According to r2SCAN+rVV10, the etch step (*O)SiF3 + SF4(g) → *OSF3 + SiF4(g) (SF4 breaking the last Si-O back bond; once the site has reacted with 1 HF) on α-quartz SiO2(0001) surface with 9.7 geminal OH groups per nm² (1.44 nm² surface cell) (remark: the saddle may be that of another motion) has a zero-point correction to the activation barrier (from an intermediate) of -0.02 eV and a ΔZPE (separated reactants → TS) of 0.02 eV.
According to r2SCAN ΔSCF, a Ga atom (neighbours O at 1.86, 1.86 and 1.87 Å; H at 1.53 Å; nearest metal Ga at 2.94 Å; 1.53 Å from the defect) at an O vacancy holding one H (charge -1; as H on metal; the missing O was bonded to 3 Ga; nearest metals Ga at 1.8 Å, Ga at 1.8 Å, Ga at 2.0 Å, Ga at 3.3 Å and Ga at 3.6 Å) in In-Ga-O in the amorphous phase (In:Ga at. ratio 1:5) (remark: not checked against measurements; a learned potential made the glass; metals trap two of the electrons, and in HSE06 such forms are almost never as stable as charge +1; without the cell's charged background, about 0.2 eV higher per unit of positive charge) has a Ga 2p core-level binding energy shift relative to the Ga average in the defect-free film of -0.49 eV.
At the hybrid DFT (HSE06) level, a silicon-on-aluminum substitution (Si_Al) in corundum (Al2O3) (net spin moment: 0 μB for charge +1, 1 μB for charge 0) (remark: one charge is never the lowest (negative U); such energies were too low in their lab check) shows a Franck-Condon photoionization energy for electron release from charge 0 of 3.35 eV and a vertical emission energy for radiative capture of a hole by the defect in charge state 0 of 4.76 eV.
According to r2SCAN+rVV10, polar orthorhombic (Pca21) HfO2 with La on 12.5% of the cation sites and Mo on 6.25% of the cation sites (stress-free, one quasi-random Hf26La4Mo2O64 cell) has a volumetric mass density of 9.556 g/cm3 and an effective polar optical phonon frequency of 274 cm-1.
According to PBE0-D3(BJ)//ωB97X-D3(BJ), the gas-phase protolysis Ru(dmpd)2 + HI → Ru(dmpd)I + Hdmpd (Hdmpd: 2,4-dimethyl-1,3-pentadiene, dmpd: 2,4-dimethylpentadienyl) (remark: the same calculation in ωB97M-V missed its lab check on activation energies) has a relative enthalpy ΔH of the singlet TS in step 2 of 2 at 298 K (separated reactants as zero) of 1.0 kJ mol⁻¹.
According to DFT (PBEsol), the band of the antisymmetric Mg-F stretch of F bonded to three Mg (mixed with the Mg-F stretch of F bonded to three Mg; motion of the slab's own bonds; 15 modes per cell) on fluorinated MgO(111), with 13.1 bridging F per nm² (cell area 0.9 nm²) (remark: such values missed their lab check in r2SCAN+rVV10) has an intensity-weighted band center in the harmonic approximation of 400 cm-1.
At the TASK on r2SCAN geometries level, Tl-substituted InSb (F-43m, 3.12% Tl occupancy on the In site, 4.5×10²⁰ cm⁻³) (regular array of uncharged dopant atoms, r2SCAN+rVV10-optimized cell of the undoped host, spin-orbit effects omitted) (remark: not checked against measurements) shows a doped-to-undoped conduction band velocity ratio at the filling level for one electron per dopant, corrected for supercell band folding of 0.98, a fraction of spectral weight remaining in the unfolded conduction band at the one-electron-per-dopant filling level of 95 %, a Tl character of the conduction band at the Fermi level corresponding to one electron per dopant of 8.2 % and a projected weight of the undoped conduction band on the atom to be replaced, at the level one electron per dopant would reach of 1.5 %.
According to hybrid DFT (HSE06), a carbon–titanium defect pair (C_Si–Ti_Si) in beta-Si3N4 (charge -3, spin 1/2, about C1 symmetry, nucleus: Ti with 4 N at 1.91 to 2.07 Å, part of the defect and with the most spin) (remark: transition-metal guests' couplings missed their lab check; much of the isotropic part may be the PAW potential's error; the orbital term is left out, and may be large) has a ⁴⁷Ti hyperfine matrix eigenvalue with the smallest absolute value of 22.1 MHz, a ⁴⁷Ti principal hyperfine coupling constant (intermediate in magnitude) of 40.0 MHz, a largest-magnitude principal value of the ⁴⁷Ti hyperfine tensor of 77.7 MHz and a core correction A_1c to the isotropic ⁴⁷Ti HFCC of 57.5 MHz.
At the RPBE level, ordered S-for-Ge substitution (1 per 16 Ge sites) in Ge [Fd-3m, No. 227] (electrically neutral R3m cell of Ge15S, tensile test along [111], fully relaxed apart from the imposed strain) (remark: not checked against measurements; earlier instabilities weren't tested) shows an ideal tensile strength σ_ideal at the first Cauchy stress maximum of 7.69 GPa, an ε_eng at peak tensile stress of 17.5 % and a Δσ_ideal/σ_ideal(pure host) of -29.5 %.
According to r2SCAN+rVV10, the reaction Sr-O + HCl → Sr-Cl + H-O of one molecule with one Sr-O bond in amorphous-phase SrTiO3 (a single representative Sr–O bond, 2.48 Å, whose attacked Sr has 6 O nearest neighbours and whose leaving O has 1 Ti and 3 Sr at angles of 99°, 110° and 149° to it, after the reaction step) (remark: a learned potential made the glass; other bonds change too; the molecule falls apart with no barrier; the attacked bond doesn't fully break) has a Sr(attacked)–O(leaving) distance of 2.60 Å, a Sr(attacked)–Cl(molecule) distance of 3.00 Å, a separation between the incoming molecule's Cl and the transferred H of 2.35 Å and a d(O_leaving–H_transferred) of 0.98 Å.
At the rev-vdW-DF2 level, CH3CH2CH2CH3 on Rh(100) (remark: this method missed its lab check) shows an adsorption energy, with more negative values meaning stronger binding of -0.55 eV and a formation energy referenced to gas-phase CH4 and H2 of 1.41 eV.
At the r2SCAN+rVV10 level, the reaction Te(C2H5)2(g) → TeC2H5* + C2H5* (dissociative adsorption; TeC2H5 goes to the In atom and C2H5 to the As atom) at two bonded surface atoms (bare In and bare As) on clean InAs (110) facet (1.57 nm² surface cell) (remark: this method missed its lab check on barriers) shows an energy barrier measured from the adsorbed state of 1.84 eV, an energy of the transition state above the separated reactants of 0.47 eV and a reverse activation barrier E_a(rev) of 2.00 eV.
According to PBEsol on r2SCAN geometries, an iron-on-aluminum substitution (Fe_Al) in cubic AlSc [Pm-3m, No. 221] (element-rich limits at μ_i = μ_i(pure element) or where a vacancy formation energy reaches zero, other compounds neglected) (remark: not checked against measurements) has a heat of solution of bulk iron at the Sc-rich limit of -0.40 eV and a heat of solution of bulk iron at the Al-rich limit of 0.54 eV.
At the transition-state theory with Eckart tunneling on PBE0-D3(BJ)//ωB97X-D3(BJ) level, the gas-phase conversion of SiH3Br to SiH4 via protonolysis by H2 with release of HBr (remark: the same calculation in ωB97M-V missed its lab check on rates) shows a base-10 logarithm of the limiting high-pressure rate constant k_∞ in cm³ molecule⁻¹ s⁻¹ at 100 °C of -40.3, a base-10 logarithm of the limiting high-pressure rate constant k_∞ in cm³ molecule⁻¹ s⁻¹ at 200 °C of -34.2, a base-10 logarithm of the limiting high-pressure rate constant k_∞ in cm³ molecule⁻¹ s⁻¹ at 300 °C of -30.2 and a base-10 logarithm of the limiting high-pressure rate constant k_∞ in cm³ molecule⁻¹ s⁻¹ at 400 °C of -27.3.
According to DFT (r2SCAN), a Si dangling bond back-bonded to three N atoms near the interface of Si3N4 on the polar faces of Al0.25Ga0.75N (5.1 Å into the amorphous Si3N4 from interface 2, the N face, (000-1), of Al0.25Ga0.75N against Si3N4, total charge 0, reaction: among the atoms of Si-H + NH3, a step that breaks Si-H, Si-H and N-H and forms Si-H, Si-H and H-N) (remark: one path at one site in one model; a more direct path may be much lower; not checked against measurements) has an energy of the transition state with respect to a lone neutral passivated site and a free NH3 molecule of 2.39 eV.
According to r2SCAN+rVV10//rev-vdW-DF2, the reaction AlH3(N(CH3)3)* → AlH3* + N(CH3)3* on Al/Sc-terminated Al3Sc(111) precovered with 2.5 (MeCp) per nm² (surface cell area 2.03 nm²) (remark: the same calculation in rev-vdW-DF2 missed its lab check on clean surfaces' barriers; the surface itself rearranges; the layer rearranges into a higher form than its reference, and a lower one may exist; may include a further rebuilding of the surface; it binds differently on the clean surface; the clean surface's cell may differ in width) has a transition-state destabilization relative to the clean surface, both energies referenced to the gas (positive = less stable) of 0.51 eV.
At the rev-vdW-DF2 level, Rh in place of one Mo atom 4.0 Å below the stepped Mo(321) surface (remark: this method missed its lab check on pure metals) shows a reaction energy ΔE for host + Rh(s) → Rh-substituted host + Mo(s) of 0.47 eV.
At the r2SCAN with a full core hole level, an O atom (neighbours Ga at 1.90 Å (which has 6 O), Ga at 1.93 Å (5 O), In at 2.06 Å (6 O)) in In-Ga-O in the amorphous phase (In:Ga at. ratio 2:1) (quenched sample no. 2, free of defects, convolved with a 1 eV broadening function, energies calibrated on the observed peak of ZnO) (remark: such values missed their lab check; a learned potential made the glass) shows an O K-edge onset energy (σ = 0.25 Mb) of 532.18 eV, an O K-edge absorption centroid position in the 528–548 eV window of 539.04 eV, an energy of the 1st of 3 peaks in the oxygen K-edge X-ray absorption spectrum of 534.3 eV, an E_peak (O K-edge XAS, 2nd of 3 peaks) of 537.9 eV and a photon energy at the 3rd of 3 O K-edge absorption maxima of 541.5 eV.
At the LAK on r2SCAN geometries level, an O atom (bonded to 3 Ga and 1 Zn at 1.87 to 2.23 Å) in Ga-Zn-O in the amorphous phase (Ga:Zn at. ratio 1:2) (pristine, quenched model 6) (remark: such values missed their lab check; a learned potential made the glass) shows an electric quadrupole coupling constant C_Q of the O-17 nucleus of 3.38 MHz.
At the r2SCAN+rVV10 level, a C atom (bonded to 3 H and Si; one of 3 alike) of intact adsorbed SiMe3Cl on fluorinated wurtzite ZnO(10-10), with 11.9 F per nm² (coverage 0.75 per nm²) (remark: the surface is metastable, as it has a lower form; at best metastable, as a reacted form is lower; a bond of the surface opens) shows a carbon–hydrogen bond length of 1.09 Å, a carbon–silicon bond length of 1.85 Å and a perpendicular height above the outermost heavy atom of the adsorbate-free substrate of 2.6 Å.
According to hybrid DFT (HSE06), a gadolinium-on-lithium substitution (Gd_Li) in trigonal NbLiO3 has a Gd–O nearest-neighbour bond length for charge +2 of 2.19 Å, a magnitude of the Gd displacement from its lattice site for defect charge +2 of 0.41 Å, a Gd–O nearest-neighbour bond length for charge +1 of 2.19 Å and a magnitude of the Gd displacement from its lattice site for defect charge +1 of 0.49 Å.
According to hybrid DFT (HSE06), HfO2 (polar orthorhombic, No. 29) doped with Sc and Mo on 12.5% and 6.25% of the cation sites respectively (unstressed, disorder represented by a single Hf26Sc4Mo2O64 quasirandom cell) (remark: not checked against measurements) has a calculated band gap E_g (counting any defect levels) of 3.24 eV.
At the HSE06 on r2SCAN geometries level, an O atom (bonded to 1 In, 1 Ga and 1 Zn; 3.16 Å from the defect) at an O vacancy holding two H (charge 0; as two H on metals; the missing O was bonded to 2 In, 1 Ga and 1 Zn; nearest metals In at 2.0 Å, Ga at 2.3 Å, Zn at 2.6 Å, In at 2.6 Å and Zn at 3.5 Å) in reduced-density amorphous InGaZnO4 (ρ = 4.75 g cm⁻³) (remark: such values missed their lab check; a learned potential made the glass; includes a lasting rearrangement of the glass) shows an electric quadrupole coupling constant C_Q of the O-17 nucleus of 6.41 MHz.
According to one-shot HSE06 on r2SCAN+rVV10 orbitals and geometries, a slab model of the tetragonal ZrO2 (101) surface (P42/nmc, free-standing, 6 cation layers) (hkl referred to a 3.6×3.6×5.2 Å cell, p(1×2) surface cell, clean surfaces, 2 La substituting Zr and 1 O vacancy per 91 Å², dopants in cation layer 2) (remark: the same calculation in r2SCAN+rVV10 missed its lab check; the doped film is only metastable with the dopants in the middle) has a segregation energy relative to the film center (negative if favorable) of -0.720 eV per La.